monoclinic In2Si2S5O in #8 | PBEsol | formation energy: -0.8 eV per atom
trigonal Co2Mg3 in #164, cell parameters taken from Co2In3 | PBEsol+SOC | magnetic moment: 0.4 μB per atom
trigonal Hf2VS2Se4 in #164, +0.8% [0001] uniaxial strain | HSE06+D3(BJ) (remark: doubtful) | calculated band gap: 0.4 eV
monoclinic NiPtAu2Ag4 in #6, (001) in-plane biaxial strain of -3% | r2SCAN | lattice constant a: 4.717 Å | lattice constant b: 2.772 Å | lattice constant c: 9.757 Å | density: 14.29 g/cm³ | mean distance to the nearest neighbour: 2.728 Å | shortest distance from Au to its first shell of neighbours: 2.724 Å
monoclinic Co4PdPt in #8, FM spin arrangement | PBEsol | magnetic moment: 1.3 μB per atom
triclinic InSeO3F in #2 | PBEsol | calculated band gap: 3.1 eV
orthorhombic GaAlNSb in #26 | PBEsol | density of states within about 0.2 eV of the Fermi level: 0.216 states/eV per atom | shear modulus (Hill average): 35.42 GPa | Young's modulus (Hill average): 93.66 GPa | Poisson's ratio (Hill average): 0.322 | longitudinal speed of sound in a polycrystal: 5.047 km/s | transverse speed of sound in a polycrystal: 2.584 km/s
cubic Mo6IrRh in #200 | rev-vdW-DF2 | volume: 15 Å³ per atom
tetragonal Fe2PtNiN in #123 | HSE06 | magnetic moment: 1.3 μB per atom
rhombohedral CaIn2GeO6 in #148 | SCAN (remark: doubtful: it includes the strain energy of another functional's geometry) | formation energy: -2.1 eV per atom
tetragonal Zr4NO in #109, -1% [001] uniaxial strain | LDA (remark: doubtful: the average over energy may be far from the value at the Fermi level itself, and can even change the other way) | density of states within about 0.4 eV of the Fermi level: 0.510 states/eV per atom
cubic Pt7Al in #225 | PBEsol | bulk modulus: 270 GPa
orthorhombic Ru3CoAgAl4 in #42, (001) in-plane biaxial strain of +1.2% | HSE06 | calculated band gap: 0.0 eV
ZnMoO4 in P2/c | WC (remark: doubtful: it includes the strain energy of another functional's geometry) | formation energy: -1.8 eV per atom; vs experiment: ZnMoO4 (P-1): formation enthalpy -1139.7 kJ/mol
orthorhombic Ta2W6NbMo in #38 | r2SCAN | calculated band gap: 0.0 eV
tetragonal YRuPO in #129, +1% biaxial strain parallel to (001), zero out-of-plane strain | LDA+SOC | density of states within about 0.2 eV of the Fermi level: 0.307 states/eV per atom
hexagonal TaB2, -1.5% [0001] uniaxial strain | r2SCAN | lattice constant a: 3.107 Å | lattice constant c: 3.258 Å | density: 12.35 g/cm³ | mean distance to the nearest neighbour: 2.004 Å | shortest distance from Ta to its first shell of neighbours: 2.423 Å | longest distance from Ta to its first shell of neighbours: 2.423 Å; vs experiment: unstrained TaB2 (AlB2 type, P6/mmm): density 12.6 g/cm³ (X-ray); unstrained TaB2 (hexagonal, P6/mmm): a = 3.088, c = 3.226 Å
rhombohedral Au4In3Sn3Sb2 in #160, (0001) in-plane biaxial strain of +1% | PET-OMAD-S (machine-learned potential) | energy relative to the unstrained cell: 0.246 meV/atom | mean in-plane stress, positive in tension: 0.122 GPa
tetragonal Li8Ge in #139 | r2SCAN+rVV10 (remark: doubtful: it includes the strain energy of another functional's geometry) | formation energy: -0.2 eV per atom
monoclinic NiAgRh3 in #8 | PBEsol | magnetic moment: 0.2 μB per atom
trigonal BeMg7S6Se2 in #156 | r2SCAN | formation energy: -1.5 eV per atom
orthorhombic HfVNi4 in #59 | PET-OMat-S (machine-learned potential) | formation energy: -0.3 eV per atom
tetragonal Au4Ge in #87 | HSE06 (remark: without LO-TO splitting) | highest zone-center phonon: 124 cm⁻¹
tetragonal Hf2Ir2Co2GaAl in #115, (001) in-plane biaxial strain of -0.8% | PBEsol | lattice constant a: 4.304 Å | lattice constant c: 6.213 Å | density: 13.79 g/cm³ | mean distance to the nearest neighbour: 2.649 Å | shortest distance from Ir to its first shell of neighbours: 2.643 Å | longest distance from Ir to its first shell of neighbours: 2.665 Å